DFT results

1T-SnSSe, 2D form, 3L by PBE0@PBE → calculated smallest direct gap 2.383 eV
CdAs (Pbca), (010) surface, 11.7 Å film by HSE06@PBE → calculated smallest direct gap 1.072 eV
rutile (TiO2), (001) surface, 8.9 Å thick film by HSEsol → calculated smallest direct gap 3.993 eV; vs measured: bulk TiO2 (rutile, P42/mnm): smallest direct gap = 3.2 eV
BiSbSeTe2 (R3m), 2D form, 2L by revPBE+D3(BJ) → calculated smallest direct gap 0.555 eV
CsCd4As3(11-20) slab (R-3m), 4.5 Å thick film by PBEsol → calculated smallest direct gap 1.099 eV
brucite MgH2O2 (P-3m1), sheet, 2 layers by HSE06@PBE → calculated smallest direct gap 5.050 eV
AlGa3As4 (Cm) by HSE06@PBE → calculated smallest direct gap 1.495 eV; vs measured: Ga0.75Al0.25As (alloy, F-43m): band gap = 1.81 eV (film, 300 K, direct, reflectivity)
WSeTe (P-3m1) by rev-vdW-DF2 → calculated smallest direct gap 1.298 eV
Ge2Si3(001) slab (C2/m), 10.6 Å layer with hydrogen surface passivation by HSE06@PBE → calculated smallest direct gap 1.810 eV
SnSi5(100) slab (I-4m2), 7.9 Å layer with hydrogen surface passivation by PBE → calculated smallest direct gap 0.838 eV
CdZnS2(11-20) slab (P3m1), 7.9 Å thick film by WC → calculated smallest direct gap 2.380 eV
PbSnS2(010) slab (Amm2), 8.2 Å thick film by HSE06@PBE (remark: doubtful) → calculated smallest direct gap 1.834 eV
WMo2Re2S10 (Cm), 2D form, 2L by PBE+D3(BJ) → calculated smallest direct gap 0.358 eV
In2ScAlAs4 (P3m1) by PBEsol → calculated smallest direct gap 0.535 eV
zinc-blende GaN (F-43m), (110) surface, 11.1 Å film by GLLB-SC → calculated smallest direct gap 3.196 eV; vs measured: bulk GaN (zincblende, F-43m): band gap = 3.3 eV (0 K, direct)
WMo3S8 (Cm) by HSE06 → calculated smallest direct gap 2.065 eV
Ge2Si (C2/m) by PBE → calculated smallest direct gap 0.727 eV
thortveitite-type Y2Si2O7(110) slab, 5.4 Å thick film by PBE → calculated smallest direct gap 3.699 eV
YScN2(110) slab (P4/mmm), 7.0 Å thick film by HSE06 → calculated smallest direct gap 1.103 eV
Mg2AsI(11-20) slab (R3m), 8.9 Å thick film by PBE+D3 → calculated smallest direct gap 1.435 eV
ZrPtS2Se2 (Pm) by HSE06@PBE → calculated smallest direct gap 1.314 eV
GaBP2(11-20) slab (R3m), 3.5 Å thick film by HSE06@PBE → calculated smallest direct gap 2.344 eV
AlTaO4(001) slab (P2/c), 9.8 Å thick film by HSE06@PBE → calculated smallest direct gap 4.884 eV
Tl3AsSe3(11-20) slab (R3m), 9.8 Å thick film by HSE06@PBE → calculated smallest direct gap 1.600 eV; vs measured: bulk Tl3AsSe3 (R3m): band gap = 1.3 eV